The (110) surface of CeRu2B2 (Fddd) was studied in DFT (r2SCAN), where its surface energy per unit area equals 1.88 J/m2.
RbPrCdTe3 (Cmcm) was studied in r2SCAN+rVV10, where its volume equals 36.8 Å³/atom.
Within DFT (r2SCAN), IrPS (P213) is found to have a calculated density of 9.31 g/cm³, an energy relative to competing phases of 14 meV atom⁻¹ and a crystal binding energy relative to isolated atoms of 5.36 eV atom⁻¹. When IrPS (pyrite type) is measured, the density is 9.4 g/cm³ (298 K, X-ray density).
Within DFT (r2SCAN), the (201) surface of Dy2Ir2Sn (P4/mbm) is found to have a surface energy per unit area of 1.14 J/m2.
Hf2CuGa3 (Cm) was studied in r2SCAN+rVV10, where its volume equals 16.2 Å³/atom.
scandium sesquiselenide (Fddd, orthorhombic) was studied in r2SCANh, where its theoretical E_g^dir equals 1.54 eV, its theoretical band-gap energy (incl. SOC) equals 1.37 eV and its calculated density equals 4.48 g/cm³. Experiment gives it a band gap of 2.13 eV and a density of 4.55 g/cm³ (Sc2S3 type, orthorhombic, 298 K).
Within r2SCAN+rVV10, Zn₂NiTi₃(101̄1) (P3̄m1, trigonal) is found to have a surface energy per unit area of 2.18 J/m2.
Within r2SCAN+rVV10, Nb₃Sr₂Li₂O₁₀ (I4/mmm, tetragonal) is found to have a volume of 12.1 Å³/atom.
Within DFT (r2SCAN), ReNb₃In₄Bi₈O₂₈(111) (P1, triclinic) is found to have a surface energy per unit area of 0.83 J/m2.
Within r2SCAN+rVV10, a neutral strontium-site vacancy in Sr₈As₅I (I4̄, tetragonal) is found to have a net magnetic moment of the vacancy supercell relative to the pristine supercell of 0.00 Bohr magnetons.
Within hybrid DFT (HSE06), AuErSrTe₃ (Cmcm, orthorhombic) (remark: 4f levels left out) is found to have a theoretical E_g^dir of 1.46 eV.
Within r2SCAN+U, Ti₂PbCaO₆ (Amm2, orthorhombic) (remark: the crystal is unstable) is found to have a ΔE for O₂ release of 5.33 eV per molecule.
Ti2AlO (P63/mmc) was studied in DFT (r2SCAN), where its formation energy of the most stable exchange antisite pair equals 1.62 eV.
YHgCd2 (Cmcm) was studied in DFT (r2SCAN), where its ΔE_f equals -0.39 eV atom⁻¹.
SrLiSb (Pnma, orthorhombic) (start: r²SCAN) was studied in G0W0 from r2SCAN, where its minimum over k of E_c(k) − E_v(k) in r2SCAN-based G0W0 equals 1.66 eV and its E_g,dir − E_g (G0W0 on r2SCAN) equals 0.00 eV.
Within r2SCAN+rVV10, Lu₂BaSe₄ (Pnma, orthorhombic) is found to have a net magnetization of 0.00 μ_B/atom.